Computed values

- hexagonal AcC$_6$ in P6/mmm, hexagonal: DFT (PBEsol) magnetic moment 0.0 Bohr magnetons per atom
- rhombohedral Li$_2$BaCu$_2$Si$_2$ in R$\bar{3}$m, rhombohedral: r2SCAN meta-GGA computed bandgap energy 0.0 eV
- tetragonal Ni$_6$SiTe$_2$ in I4mm, tetragonal: r²SCAN, from the optical spectrum intraband plasma frequency 3.73 eV
- Ho1 La1 O2 Te1 in P4/mmm: DFT (PBEsol) E$_{form}$ -3.0 eV atom⁻¹
- tetragonal BaCu$_2$SeS in P4/nmm, tetragonal: r2SCAN meta-GGA magnetic moment 0.0 Bohr magnetons per atom
- cubic NiPtBe$_2$ in Fm$\bar{3}$m, cubic: DFT (PBEsol) 300 K nanowire resistivity for a square cross section 8 nm on a side 21.6 μΩ·cm
- cubic Pt$_2$Al$_3$Si in Pn$\bar{3}$m, cubic: r²SCAN+rVV10, for the best-conducting or the mean polarisation lowest plasmon energy for the most conductive or the average polarisation 2.66 eV
- tetragonal CrSI in P4$_2$/mmc, tetragonal: r2SCAN meta-GGA volume per atom 25 Å3/atom